{"compound": "BiPt₂Y₅", "space_group": "I4/mcm", "method": "r2SCAN meta-GGA", "avg. Bader vol. (Y) [Å3]": 18.6, "avg. Bader vol. (Pt) [Å3]": 34.9, "avg. Bader vol. (Bi) [Å3]": 45.4}
{"compound": "FePrSi", "space_group": "P4/nmm", "method": "r2SCAN meta-GGA", "avg. Bader vol. (Pr) [Å3]": 23.5, "avg. Bader vol. (Fe) [Å3]": 13.7, "avg. Bader vol. (Si) [Å3]": 23.0}
{"compound": "MnO₄Rh", "space_group": "P2₁/c", "method": "r2SCAN+U", "avg. Bader vol. (Mn) [Å3]": 6.7, "avg. Bader vol. (Rh) [Å3]": 10.5, "avg. Bader vol. (O) [Å3]": 10.5}
{"compound": "Cu₄Si₆Zr₃", "space_group": "I4/mmm", "method": "r2SCAN meta-GGA", "avg. Bader vol. (Zr) [Å3]": 13.9, "avg. Bader vol. (Cu) [Å3]": 12.6, "avg. Bader vol. (Si) [Å3]": 17.1}